First-principles data

According to r2SCAN+rVV10, Rb3LiTl4Br8 (C2/m) has a d_NN(Li–Br) of 2.98 Å, a d_NN(Tl–Br) of 3.27 Å and a d_NN(Rb–Br) of 3.32 Å.
At the r2SCAN meta-GGA level, ZrZn₂ (P6/mmm) shows a reflectance at 450 nm of 43 %, a reflectance at 550 nm of 46 %, a reflectance at 633 nm of 49 % and a reflectance at 650 nm of 49 %.
According to r2SCAN meta-GGA, In₁₅Sn₄Bi (P4/mmm) has a bare plasma frequency ω_pl of 7.83 eV, an rms electron group velocity at E_F of 11.8 ×10⁵ m/s, a bulk resistivity × electron mean free path of 10.1 ×10⁻¹⁶ Ω m², a minimum plasma frequency of 7.80 eV, a maximum plasma frequency of 7.88 eV and a resistivity–mean free path product along the best axis of 9.85 ×10⁻¹⁶ Ω m².
According to r2SCAN+rVV10, Fr₂LiLaBr₆ (Fm-3m) has a V/N of 36 Å³/atom.
At the r2SCAN with spin–orbit coupling level, Ti₂VRh (P4/mmm) shows a magnetic anisotropy constant K of -0.11 MJ/m³ and a magnetic anisotropy energy (MAE) of -0.040 meV per magnetic atom.
At the r2SCAN meta-GGA level, Sc4CuC2S (P-6m2) shows an incompressibility of 114 GPa.
At the r2SCAN meta-GGA level, Mn₂IrAl (F-43m) (remark: elastically unstable) shows a single-crystal elastic constant C11 of 145 GPa, a single-crystal elastic constant C12 of 148 GPa and a single-crystal elastic constant C44 of 134 GPa.
According to r2SCAN meta-GGA, Pd₃Au₃InAl₂ (P-62m) has a reflectance at 450 nm of 52 %, a reflectance at 550 nm of 60 %, a reflectance at 633 nm of 65 % and a reflectance at 650 nm of 66 %.
At the r2SCAN meta-GGA level, Y2IrSn4 (Amm2) shows an incompressibility of 76 GPa.
According to HSE06 hybrid DFT, Sr4Ni3O9 (P321) has a calculated band gap of 2.8 eV.
According to r2SCAN+rVV10, Ca₂MgBi₂ (P2₁/c) has a d_NN(Mg–Bi) of 2.82 Å and a d_NN(Ca–Bi) of 3.20 Å.
According to r2SCAN meta-GGA, RbSn (I41/acd) has a Pugh's ductility index (B/G) of 1.63, a longitudinal elastic wave velocity (v_l) of 2.43 km/s, a v_t of 1.41 km/s, an average speed of sound of 1.57 km/s, a θ_Debye of 134 K and a κ_min of 0.24 W m-1 K-1.
According to r2SCAN meta-GGA, Pd₃AuBi (P2₁/m) has an average Pd Bader charge of -0.15 e, an average Au Bader charge of -0.22 e and an average Bi Bader charge of 0.68 e.
At the r2SCAN meta-GGA level, ScPuS₃ (Pnma) shows a spin splitting between the valence band edges of 0.85 eV and a fully spin-polarised energy range at the bottom of the conduction band of 0.77 eV.
At the r2SCAN meta-GGA level, YMgPd₆ (P4/mmm) shows a V/N of 16 Å³/atom.
At the r2SCAN meta-GGA level, MgAg₉In₂ (P4/mmm) shows an E_f of -0.1 eV/atom.